Computed values

In the lab, SiO2 (phase not stated) shows a mean surface energy of 0.287 J/m² (surface free energy in vacuo). At the DFT-PBE level, the (001) surface of low cristobalite (SiO2) (8.8 Å film) (remark: doubtful: it includes the strain energy of another functional's geometry) shows an E_surf of 1.89 J/m2.
At the r2SCAN+D4 level, the (11-20) surface of ordered In0.5Ga0.5N (No. 156) (10.1 Å film) shows a VBM depth below vacuum of 5.54 eV.
According to DFT-PBE, the (100) surface of C1 Ca1 O1 (No. 107) (3.6 Å film) (remark: doubtful: it includes the strain energy of another functional's geometry) has an E_surf of 0.47 J/m2.
At the SevenNet-0 (machine-learned potential) level, Hf2 O9 Pb3 Ti1 (No. 156) shows a ΔHf of -2.51 eV/atom.
At the DFT-PBEsol level, the (010) surface of FeSb2 (Pnnm) (12.9 Å film) (remark: doubtful) shows a mean nearest-neighbour distance of 2.495 Å, a slab thickness d between the centres of the outermost atoms of 11.62 Å and a shortest interatomic distance d_min of 2.424 Å.
At the DFT-PBE level, the (010) surface of ordered Hf0.5Zr0.5O2 (No. 7) (5.1 Å film) shows an E_surf of 1.47 J/m2.
At the DFT-PBEsol level, ordered W0.4Mo0.6 (No. 69) shows a density of electronic states g(E) within roughly 0.2 eV on either side of the Fermi level of 0.543 states/eV per atom.
Measurements on bulk ZnF2 (P42/mnm) find a band gap of 7.0 eV. At the HSE06@PBE level, the (110) surface of rutile ZnF2 (P42/mnm) (13.3 Å film) shows a computed minimum direct band gap of 5.533 eV.
At the DFT-PBE level, the (11-20) surface of PbSnSe2 (R-3m) (8.7 Å film) shows a computed Eg of 0.88 eV.
At the DFT-PBEsol level, a neutral vacancy on the Ga sublattice (V_Ga) (site 4 of 5) in Al1 Ga5 P6 (No. 6) (24-atom cell) shows an average outward relaxation of the first-neighbor shell around the defect of -0.120 Å and a largest host-atom relaxation distance of 0.177 Å.
At the DFT-PBE level, a neutral S antisite on the Fe site (S_Fe) in orthorhombic FeS2 (24-atom cell) shows an average outward relaxation of the first-neighbor shell around the defect of 0.159 Å and a largest host-atom relaxation distance of 0.184 Å.
At the r2SCAN+D3(BJ) level, a two-dimensional (2D) nanosheet of S1 Sb2 Se1 Te1 (No. 160) (2 layers) shows a cleaving energy of 0.41 J/m2.